Computed values

crystal & symmetry & case & theory & remark & result \\
\hline
Mg2Ga & P-62c & - & LDA & - & average DOS within approximately ±0.4 eV of the Fermi level 0.358 states/eV per atom \\
Hf$_{2}$MoSnTe$_{6}$S$_{2}$ & P2/m, monoclinic & - & HSE06 & - & average DOS within approximately ±0.4 eV of the Fermi level 0.226 states/eV per atom; degree of spin polarisation around E$_{F}$ 19.75 %; highest spin magnetic moment among all atomic sites 2.277 μB \\
orthorhombic dichromium boride & - & ε$_{biax}$ = +3.6% in the (001) plane & HSEsol & - & average DOS within approximately ±0.4 eV of the Fermi level 0.512 states/eV per atom \\
AgSbTe & Pnma, orthorhombic & - & PBEsol & - & average DOS within approximately ±0.4 eV of the Fermi level 0.159 states/eV per atom; G$_{H}$ 10.45 GPa; VRH-averaged elastic modulus E 28.94 GPa; Poisson's ratio (Voigt–Reuss–Hill average) 0.384; longitudinal sound velocity v$_{l}$ (polycrystalline) 2.999 km/s; v$_{t}$ (polycrystal) 1.301 km/s \\
Hf$_{2}$ZrNi$_{4}$Si$_{4}$ & Immm, orthorhombic & +2% [001] uniaxial strain, lateral dimensions fixed & HSE06 & - & average DOS within approximately ±0.4 eV of the Fermi level 0.252 states/eV per atom; strain-induced change in total energy 6.325 meV per atom; stress along the uniaxial loading direction (positive for tension) 6.835 GPa \\
Ca$_{3}$Sc$_{2}$Cr$_{2}$As$_{2}$O$_{5}$ & I4/mmm, tetragonal & - & r2SCAN & - & average DOS within approximately ±0.4 eV of the Fermi level 0.231 states/eV per atom; highest spin magnetic moment among all atomic sites 3.134 μB \\
HfWN2 & P-6 & -0.8% biaxial strain in the (10-10) plane & PBEsol & - & average DOS within approximately ±0.4 eV of the Fermi level 0.157 states/eV per atom; strain-induced change in total energy 2.857 meV per atom; mean biaxial stress (tension positive) -4.960 GPa \\
W$_{3}$Ti$_{2}$Si$_{2}$C$_{7}$ & R3m, rhombohedral & at a pressure of 1.5 GPa & optB88-vdW & doubtful: the average over energy may be far from the value at the Fermi level itself, and can even change the other way & average DOS within approximately ±0.4 eV of the Fermi level 0.409 states/eV per atom \\
Ta2VFe3 & P63/mmc & - & MS-PBEl & doubtful & average DOS within approximately ±0.4 eV of the Fermi level 1.009 states/eV per atom; degree of spin polarisation around E$_{F}$ -3.76 %; highest spin magnetic moment among all atomic sites 1.692 μB \\
Hf$_{4}$NbVSe$_{6}$Te$_{6}$ & P1, triclinic & - & HSE06 & - & average DOS within approximately ±0.4 eV of the Fermi level 0.142 states/eV per atom; degree of spin polarisation around E$_{F}$ 23.64 %; highest spin magnetic moment among all atomic sites 2.042 μB \\
LuFeSi & Pnma, orthorhombic & - & OFR2 & - & average DOS within approximately ±0.4 eV of the Fermi level 1.011 states/eV per atom \\
Zr$_{2}$WNb$_{2}$C$_{5}$ & R$\bar{3}$m, rhombohedral & - & r2SCAN & - & average DOS within approximately ±0.4 eV of the Fermi level 0.293 states/eV per atom \\
Pt3Rh2Al & Cmmm & - & r2SCAN & - & average DOS within approximately ±0.4 eV of the Fermi level 1.077 states/eV per atom; G$_{H}$ 95.20 GPa; VRH-averaged elastic modulus E 253.5 GPa; Poisson's ratio (Voigt–Reuss–Hill average) 0.331; longitudinal sound velocity v$_{l}$ (polycrystalline) 4.906 km/s; v$_{t}$ (polycrystal) 2.464 km/s \\
NbTa$_{5}$Mo$_{6}$ & Immm, orthorhombic & +1.8% shear, axes [001] and [010] & HSE06 & - & average DOS within approximately ±0.4 eV of the Fermi level 0.634 states/eV per atom \\
Ca$_{2}$LaAg$_{2}$Al$_{7}$ & R$\bar{3}$m, rhombohedral & - & AM05 & - & average DOS within approximately ±0.4 eV of the Fermi level 0.413 states/eV per atom \\
sigma-Ta$_{2}$Al & P4$_{2}$/mnm, tetragonal & ε$_{biax}$ = -2.4% in the (001) plane & PBEsol & - & average DOS within approximately ±0.4 eV of the Fermi level 0.600 states/eV per atom; strain-induced change in total energy 24.36 meV per atom; mean biaxial stress (tension positive) -10.09 GPa \\